Computed values

r2SCAN run on FeRh2Pt (P4/mmm), neutral iron antisite on the platinum site (Fe_Pt), cell size N_atoms = 32 finished: mean outward shift of the defect site's first shell of neighbours = -0.020 Å, largest shift of a host atom = 0.052 Å
r2SCAN run on YAlSi (P31m), neutral Si vacancy (next to 3 Al and 6 Y), 27-atom cell finished: mean outward shift of the defect site's first shell of neighbours = -0.020 Å, largest shift of a host atom = 0.083 Å
r2SCAN run on CoPtNi3Al3 (P4mm), neutral Al vacancy (site 1 of 3), 32-atom cell finished: mean outward shift of the defect site's first shell of neighbours = -0.145 Å, largest shift of a host atom = 0.280 Å
r2SCAN run on Nb2AsP (P1), neutral P-on-Nb antisite (site 1 of 4), 24-atom cell finished: mean outward shift of the defect site's first shell of neighbours = 0.004 Å, largest shift of a host atom = 0.088 Å
r2SCAN+D3(BJ) run on BiSb2GaTe6 (P1), neutral missing tellurium atom (v_Te) (next to 2 Ga), cell size N_atoms = 30 finished: mean outward shift of the defect site's first shell of neighbours = 1.201 Å, largest shift of a host atom = 1.274 Å
r2SCAN run on Hf4NO (P-1), neutral N vacancy, 36-atom cell finished: mean outward shift of the defect site's first shell of neighbours = 0.036 Å, largest shift of a host atom = 0.064 Å
r2SCAN run on SrNi3Si2 (P63/mmc), neutral missing silicon atom (v_Si), cell size N_atoms = 36 finished: mean outward shift of the defect site's first shell of neighbours = -0.072 Å, largest shift of a host atom = 0.428 Å
r2SCAN+D3(BJ) run on ZrSnS2Te2 (P-3m1), neutral missing sulfur atom (v_S), cell size N_atoms = 24 finished: mean outward shift of the defect site's first shell of neighbours = 0.333 Å, largest shift of a host atom = 0.399 Å